DFT results

r2SCAN predicts that an O atom (bonded to 2 Ga and 1 Zn at 1.85 to 1.93 Å) in underdense amorphous InGaZnO4 of density 4.75 g/cm³ (defect-free, melt-quenched sample 1) (remark: such values missed their lab check; a learned potential made the glass) has a ¹⁷O quadrupolar coupling constant C_Q of 4.50 MHz and an EFG asymmetry parameter η of 0.53.